Computed values

freestanding (001)-oriented tetragonal Hf0.5Zr0.5O2 (P42/nmc) thin film with a thickness of 6 cation layers, 3.6 x 3.6 x 5.2 Å reference cell for hkl, interleaved Hf and Zr planes, top and bottom surfaces each with 2 H2O adsorbed per 26 Å² cell; r²SCAN on r²SCAN+rVV10 geometries (remark: not checked against measurements; it may have no barrier to the lower form; sensitive to the arrangement of H; only metastable); absolute value of the vacuum-level discontinuity across the film: 0.00 eV
freestanding (001)-oriented tetragonal HfO2 (P42/nmc) thin film with a thickness of 6 cation layers, hkl in the 3.6 × 3.6 × 5.2 Å cell setting, NH-for-O substitution at 1 per 25 Å² on each face; PBEsol on r²SCAN+rVV10 geometries (remark: not checked against measurements; it may have no barrier to the lower form; sensitive to the arrangement of H; only metastable); absolute value of the vacuum-level discontinuity across the film: 0.00 eV
isolated slab with 5 metal-atom layers built from bulk P21/c ZrO2 in the (111) orientation, substitutional NH on O sites, 4 per side per 49 Å² cell; r²SCAN+rVV10 (remark: not checked against measurements; sensitive to the arrangement of H); absolute value of the vacuum-level discontinuity across the film: 0.00 eV; ΔIP vs. bare film (bulk VBM reference, mean of both surfaces): -1.60 eV
substrate-free film with 6 layers of cations cut parallel to (100) from a theta-phase Al2O3 crystal (C2/m), 2 HCl adsorbed per side per 33 Å², (2×1) surface unit cell, indices of the 11.8 × 2.9 × 5.6 Å bulk cell; PBEsol on r²SCAN+rVV10 geometries (remark: not checked against measurements; some molecules are loosely bound and turn easily; sensitive to the arrangement of H); absolute value of the vacuum-level discontinuity across the film: 0.00 eV
free-standing β-Ga2O3 (-201) slab (C2/m phase) with 6 cation layers, 6 H2O adsorbed per side per 45 Å², (2×1) surface unit cell, indices of the 12.2 × 3.0 × 5.8 Å bulk cell; r²SCAN+rVV10 (remark: not checked against measurements; some molecules are loosely bound and turn easily; sensitive to the arrangement of H); absolute value of the vacuum-level discontinuity across the film: 0.01 eV; ΔIP vs. bare film (bulk VBM reference, mean of both surfaces): -1.27 eV
a free-standing (100) film of 8 cation layers cut from rock salt (Fm-3m) MgO, 2×2 cell, with 5 H2O taken up on each face per 35 Å² cell; r²SCAN on r²SCAN+rVV10 geometries (remark: not checked against measurements; some molecules are loosely bound and turn easily; sensitive to the arrangement of H); absolute value of the vacuum-level discontinuity across the film: 0.00 eV